DFT results

## ordered Sn0.125Si0.375Ge0.5 (Pmm2, No. 25), biaxially strained by +2% in the (001) plane, cell otherwise fixed
PBE0@PBE results
remark: doubtful: the step to a band edge, which was taken from another method's bands, may not hold here
theoretical min. direct gap: 1.320 eV

## C1 Mo1 N1 Zr1 (P3m1, No. 156), +4.5% [0001]/[11-20] shear strain
DFT-PBEsol results
theoretical bandgap: 0.00 eV

## ordered Sn0.3Ge0.4Si0.3 (Cm, No. 8), biaxial ε_∥ = +2%, (11-20) plane
DFT (r2SCAN) results
E(ε) − E(0): 8.179 meV atom⁻¹
average of the two in-plane principal stresses (tension taken as positive): 2.694 GPa

## Ge1 O8 Si2 Sn1 (C2, No. 5)
DFT (r2SCAN) results
direction-averaged hole mass m_h (harmonic mean): 3.408 m_e